CdZrCSe in P3m1, (11-20) facet, 8.0 Å thick film by DFT-r2SCAN (remark: doubtful: it includes the strain energy of another functional's geometry) → surface energy -0.11 J m-2
NaCl-type LaAs, (001) facet, 9.2 Å thick film by revPBE (remark: doubtful: it includes the strain energy of another functional's geometry) → surface energy 0.47 J m-2
BaSrCl4 in P4/mmm, (101) facet, 16.3 Å thick film by DFT-PBE (remark: doubtful: it includes the strain energy of another functional's geometry) → surface energy 0.12 J m-2
Sc3InAlN5 in Imm2, (010) facet, 4.5 Å thick film by PET-OMat-S (machine-learned potential) → surface energy 0.91 J m-2
ScTaO4 in I-4m2, (100) facet, 3.9 Å thick film by DFT (LDA) (remark: doubtful: it includes the strain energy of another functional's geometry) → surface energy 0.89 J m-2
AgBiS in Pnma, (010) facet, 8.8 Å thick film by DFT-PBEsol (remark: doubtful: it includes the strain energy of another functional's geometry) → surface energy 0.36 J m-2
BaCO3 in Pnma, (001) facet, 17.7 Å thick film by PET-OMat-S+D3(BJ) (machine-learned potential) → surface energy 0.64 J m-2
MgZn3O4 in Cm, (010) facet, 6.5 Å thick film by SevenNet-l3i5 (machine-learned potential) → surface energy 0.99 J m-2
γ-TiAl in P4/mmm, (110) surface, 8.0 Å film by PET-MAD-S 1.6 (machine-learned potential) → surface energy 1.90 J m-2
Fe2Ni3 in Immm, (001) surface, 6.3 Å film by DFT (LDA) (remark: doubtful: it includes the strain energy of another functional's geometry) → surface energy 3.26 J m-2
In4GaP5 in R3m, (11-20) surface, 6.1 Å film by DFT-PBE (remark: doubtful: it includes the strain energy of another functional's geometry) → surface energy 0.62 J m-2
GaN, (10-10) facet, 5.5 Å thick film by DFT-PBE → surface energy 1.50 J m-2
bcc K, (001) facet, 7.8 Å thick film by AM05 → surface energy 0.12 J m-2 [measured: K (Im-3m): mean surface energy 0.12 J/m²]
In3AlGa2P3As3 in P31m, (10-10) facet, 6.2 Å thick film by PBE+D3(BJ) → surface energy 0.66 J m-2
CdZn4Se5 in I-4m2, (100) facet, 8.2 Å thick film by DFT-PBE → surface energy 0.29 J m-2
Lu2AlGaB8 in Amm2, (010) facet, 9.2 Å thick film by DFT-r2SCAN → surface energy 2.85 J m-2
ZnSnN2 in Pca21, (100) facet, 8.9 Å thick film by PBE+D3(BJ) (remark: doubtful: it includes the strain energy of another functional's geometry) → surface energy 1.41 J m-2
TiPdSi2 in Pmn21, (010) facet, 5.7 Å thick film by PET-MAD-S 1.6 (machine-learned potential) → surface energy 1.01 J m-2
Cu2TeSe in P-6m2, (11-20) facet, 8.1 Å thick film by DFT-PBEsol (remark: doubtful: it includes the strain energy of another functional's geometry) → surface energy 0.69 J m-2
CaZn3O4 in Amm2, (010) facet, 11.8 Å thick film by WC (remark: doubtful: the cells may differ in a second way, such as a distortion that only some of them made, so their differences needn't come from the stated change) → surface energy 0.89 J m-2
PdNi2 in I4/mmm, (101) facet, 5.2 Å thick film by DFT (LDA) (remark: doubtful: it includes the strain energy of another functional's geometry) → surface energy 2.75 J m-2
InGaSb2 in P3m1, (11-20) facet, 4.5 Å thick film by PET-MAD-S 1.6+D3(BJ) (machine-learned potential) → surface energy 0.49 J m-2
MgZrSb2 in R-3m, (11-20) facet, 4.0 Å thick film by DFT-PBE → surface energy 0.60 J m-2
CaC2 in I4/mmm, (001) surface, 6.3 Å film by DFT-r2SCAN → surface energy 0.70 J m-2